Calculated properties

crystal & space group & case & functional & remark & result \\
\hline
Cr2Pt6B & Fm-3m & - & MS-PBEl & - & net spin moment 0.8 μ_B/atom \\
rhombohedral AgCuF$_{6}$ & R$\bar{3}$ & (10$\bar{1}$0) surface, 6.1 Å thin film & HISS & - & electron affinity (EA) 8.7 eV \\
1T-HfTe2 & P-3m1 & W substituting for Hf, 1 in 9 & DFT (LDA) & - & DOS within ~0.4 eV of E$_{F}$ 0.405 states/eV per atom \\
tetragonal Ag2 Be1 S4 Sn1 & No. 82 & - & r²SCAN+D3(BJ) & doubtful: it includes the strain energy of another functional's geometry & E$_{form}$ -0.6 eV/atom \\
A15 Nb$_{3}$Ge & - & scandium-on-germanium substitution, substitution level 1/8 & DFT-HSE06 & - & ΔE$_{sub}$ 1.7 eV \\
tetragonal Mn$_{5}$FeNi$_{4}$ & P4/m & neutral manganese-on-nickel antisite defect, 30-atom supercell & N12 & doubtful & net μ$_{spin}$ per cell 58.5 μ_B; max. atomic spin moment m$_{s}$ 3.422 μ_B \\
orthorhombic YPdGa$_{2}$ & Cmcm & - & DFT-HSE06 & - & DOS within ~0.2 eV of E$_{F}$ 0.332 states/eV per atom \\
Ru3CuAl4 & P4/mmm & - & PET-MAD-S 1.6 (machine-learned potential) & - & E$_{form}$ -0.7 eV/atom \\
orthorhombic Na$_{3}$B$_{20}$ & Cmmm & neutral boron vacancy defect (site 2 of 6), 46-atom supercell & HISS & - & DOS within ~0.4 eV of E$_{F}$ 0.057 states/eV per atom \\
D024 TiPd$_{3}$ & P6$_{3}$/mmc & - & WC & doubtful: the average over energy may be far from the value at the Fermi level itself, and can even change the other way & DOS within ~0.4 eV of E$_{F}$ 0.492 states/eV per atom \\
monoclinic Mg$_{2}$SnZnO$_{4}$ & Pm & bismuth-on-tin substitution, substitution level 1/4 & mBEEF & doubtful: it includes the strain energy of another functional's geometry & ΔE$_{sub}$ 1.6 eV \\
MoGaO3 & C2/c & (001) surface, 7.8 Å film & N12 & not the ground state; doubtful: it includes the strain energy of another functional's geometry & surface energy per unit area 0.7 J m⁻² \\
Pd5Au2Zn2 & C2/m & - & DFT-PBEsol & - & Debye characteristic temperature from elastic data 271.8 K \\
trigonal TaPtSSe$_{3}$ & P3m1 & neutral selenium-on-sulfur antisite defect, 24-atom supercell, elemental reference states & rVV10 & - & defect formation energy 0.5 eV \\
trigonal InAlNSb & P3m1 & - & PET-OMAD-S (machine-learned potential) & - & mean atomic volume 21 Å^3/atom \\
monoclinic Ca$_{3}$Ag$_{2}$F$_{8}$ & P2/m & (100) surface, 20.0 Å thin film & OFR2 & doubtful: the result may owe much to the strain of another method's geometry & valence band maximum below the vacuum level 5.5 eV \\
ZrAuGe2 & P4/nmm & (101) surface, 14.4 Å film & DFT-r2SCAN & doubtful & DOS within ~0.2 eV of E$_{F}$ 0.424 states/eV per atom \\
monoclinic Ga$_{6}$AlBP$_{4}$Sb$_{4}$ & Cm & - & DFT-r2SCAN & - & mass density 4.790 g cm⁻³; average nearest-neighbor distance 2.346 angstrom; cell parameter a 26.43 angstrom; b-axis length 4.013 angstrom; cell length c 7.006 angstrom; ∠(a, c) of the conventional cell 95.30 ° \\
monoclinic CaMgAuAl & C2/m & - & DFT-PBEsol & - & mean atomic volume 22 Å^3/atom \\
tetragonal Ti$_{4}$FeRh & P4/mmm & (101) surface, 5.7 Å thin film & DFT-r2SCAN & - & average nearest-neighbor distance 2.409 angstrom; film thickness measured between the outermost atomic centers 4.842 angstrom; separation of the closest pair of atoms 2.231 angstrom \\
rhombohedral Sc$_{4}$RhAu$_{2}$Ag & R$\bar{3}$m & (10$\bar{1}$0) surface, 6.8 Å thin film & r²SCAN+SOC & - & calculated bandgap energy 0.0 eV \\
HNiOCl & P63mc & (11-20) surface, 8.3 Å film & r²SCAN+rVV10 & - & max. atomic spin moment m$_{s}$ 1.656 μ_B \\
monoclinic Ga$_{4}$NAs$_{3}$ & Pm & phosphorus-on-nitrogen substitution, substitution level 1/4 & DFT-HSE06 & - & calculated E$_{LUMO}$ − E$_{HOMO}$ 0.058 eV \\
tetragonal ZrNi$_{2}$Al$_{5}$ & I4/mmm & - & SG4 & - & DOS within ~0.2 eV of E$_{F}$ 0.309 states/eV per atom \\